Simulation summary

Within GAM, Cd2MgHg2ZnS6 in Cm is found to have an orientationally averaged effective hole mass (harmonic average) of 0.430 m_0 and an enthalpy of mixing ΔH_mix from the Cm end members Cd2Hg3ZnS6 and Cd2Mg3ZnS6 of 1.380 meV per atom.
Within GGA-PBEsol, monoclinic Na3InP2O8 in C2/m is found to have an orientationally averaged effective hole mass (harmonic average) of 2.068 m_0, a Voigt–Reuss–Hill shear modulus of 41.24 GPa, a VRH Young's modulus of 104.7 GPa, a νH of 0.269 and a longitudinal sound velocity vl (polycrystalline) of 5.928 km s⁻¹.
rhombohedral AuIrS2 in R-3m was studied in r2SCAN meta-GGA, where its orientationally averaged effective hole mass (harmonic average) equals 0.597 m_0.
Within r2SCAN meta-GGA, orthorhombic Cs2PtF2Br2 in Pmm2 (remark: doubtful) is found to have an orientationally averaged effective hole mass (harmonic average) of 5.658 m_0.
Within vdW-DF-cx, KNbO2 in R3m is found to have an orientationally averaged effective hole mass (harmonic average) of 0.553 m_0.
In2AlP2As in I-4m2 was studied in MN15-L, where its orientationally averaged effective hole mass (harmonic average) equals 0.240 m_0.
Ra2ScBiO6 in Fm-3m was studied in DFT-LDA (remark: doubtful), where its orientationally averaged effective hole mass (harmonic average) equals 1.186 m_0.
Within TASK, tetragonal Mg6CdZnS8 in P4/mmm is found to have an orientationally averaged effective hole mass (harmonic average) of 0.437 m_0.
Within r2SCAN meta-GGA, orthorhombic Cs2Rb2Mg3CdP4 in Fmm2 (remark: doubtful) is found to have an orientationally averaged effective hole mass (harmonic average) of 0.744 m_0.
Within r²SCAN+D3(BJ)-ATM, monoclinic Mg2Si2GeO8 in C2 is found to have an orientationally averaged effective hole mass (harmonic average) of 2.816 m_0.
Within GGA-PBEsol, monoclinic TlLiZn3O4 in Cm is found to have an orientationally averaged effective hole mass (harmonic average) of 0.810 m_0.
Within HLE17, tetragonal RbKMg2As2 in P4mm (remark: doubtful) is found to have an orientationally averaged effective hole mass (harmonic average) of 0.796 m_0.
Within r2SCAN meta-GGA, triclinic Cd2HgSSe2 in P1 is found to have an orientationally averaged effective hole mass (harmonic average) of 0.171 m_0, a maximum zone-centre phonon frequency ω_max of the modelled cell of 271.7 cm^-1 and an enthalpy of mixing ΔH_mix from the Cc end members Cd3SSe2 and Hg3SSe2 of 1.243 meV per atom.
Within GFN1-xTB (tight binding), tetragonal CSi9 in I-4 (remark: doubtful) is found to have an orientationally averaged effective hole mass (harmonic average) of 0.544 m_0.
Within SCAN+rVV10, KAgF6 in R-3m (remark: doubtful) is found to have an orientationally averaged effective hole mass (harmonic average) of 3.936 m_0.
Within DFT-LDA, rhombohedral InGaF6 in R-3 (remark: doubtful) is found to have an orientationally averaged effective hole mass (harmonic average) of 3.543 m_0.
Within r²SCAN+D3(BJ)-ATM, monoclinic TlInTi2O7 in C2 is found to have an orientationally averaged effective hole mass (harmonic average) of 1.353 m_0, a maximum zone-centre phonon frequency ω_max of the modelled cell of 867.3 cm^-1 and an enthalpy of mixing ΔH_mix from the C2/m end members In2Ti2O7 and Tl2Ti2O7 of -1.053 meV per atom.
orthorhombic Ag2HgSnS2Te2 in Fmm2 was studied in HSE06 hybrid DFT (remark: doubtful), where its orientationally averaged effective hole mass (harmonic average) equals 0.515 m_0.
orthorhombic BaMgN12 in F222 was studied in r²SCAN-L (remark: doubtful), where its orientationally averaged effective hole mass (harmonic average) equals 2.151 m_0.
orthorhombic MgCd2Zn2O5 in Imm2 was studied in GGA-PBEsol, where its orientationally averaged effective hole mass (harmonic average) equals 0.366 m_0, its Voigt–Reuss–Hill shear modulus equals 27.42 GPa, its VRH Young's modulus equals 76.54 GPa, its νH equals 0.396 and its longitudinal sound velocity vl (polycrystalline) equals 5.277 km s⁻¹.
Within vdW-DF3-opt1, Rb2Ca2PAs in P4mm is found to have an orientationally averaged effective hole mass (harmonic average) of 1.025 m_0.
Within GGA-PBEsol, tetragonal AuAlS2 in I-42d is found to have an orientationally averaged effective hole mass (harmonic average) of 0.434 m_0 and a maximum zone-centre phonon frequency ω_max of the modelled cell of 437.9 cm^-1.
Within GGA-PBEsol, HfTi2Fe3Al6 in Imm2 (remark: doubtful) is found to have an orientationally averaged effective hole mass (harmonic average) of 0.825 m_0.
Within GGA-PBEsol, hexagonal RbBrCl2 in P63/mmc (remark: doubtful) is found to have an orientationally averaged effective hole mass (harmonic average) of 2.244 m_0.
Within BLYP, monoclinic Y5GaN6 in P2/m is found to have an orientationally averaged effective hole mass (harmonic average) of 0.397 m_0.
Within TPSS, LiNbO3-type MgTiO3 is found to have an orientationally averaged effective hole mass (harmonic average) of 1.824 m_0.
Within r2SCAN meta-GGA, monoclinic MgCuF4 in P21/c (remark: doubtful) is found to have an orientationally averaged effective hole mass (harmonic average) of 6.859 m_0.
Within optB88-vdW, Fr2AgBiBr3Cl3 in Fmm2 is found to have an orientationally averaged effective hole mass (harmonic average) of 0.394 m_0.
Within r2SCAN meta-GGA, tetragonal LiGaS2 in P-4m2 (remark: doubtful) is found to have an orientationally averaged effective hole mass (harmonic average) of 0.714 m_0.
Within r2SCAN meta-GGA, monoclinic CsRbSn2O3 in C2 is found to have an orientationally averaged effective hole mass (harmonic average) of 0.344 m_0.
monoclinic Cd3Zn2STe4 in Cm was studied in r²SCAN+SOC, where its orientationally averaged effective hole mass (harmonic average) equals 0.202 m_0.
monoclinic Mg2HfTiN4 in P2/m was studied in mBJ, where its orientationally averaged effective hole mass (harmonic average) equals 0.522 m_0.